amorphous SiO2 with 4.1 OH groups per square nanometer, reaction O-H* + SiMe3(NMe2) → O-SiMe2(NMe2)* + CH4 (first ligand exchange), surface supercell of 1.45 nm²
functional: r²SCAN+rVV10
remark: one patch of a glass that a learned potential made
Bader charge of the reacting O atom at the transition state: -1.58 e
Bader charge of the reacting H atom at the transition state: 0.02 e
Bader charge of the reacting Si atom at the transition state: 2.90 e
Bader charge of the reacting C atom at the transition state: -0.15 e